| compound | space group | method | remark | mixing enthalpy with respect to P21/m BiAs$_3$S$_6$ and P21/m BiP$_3$S$_6$ [meV atom⁻¹] |
|---|---|---|---|---|
| BiAs$_2$PS$_6$ | Pm, monoclinic | r2SCAN+D3(BJ) | doubtful: the cell and its end members may not have kept one structure | -0.215 |
| Bi$_2$AsP$_5$S$_{12}$ | Pm, monoclinic | rVV10 | doubtful: the cell and its end members may not have kept one structure | -0.551 |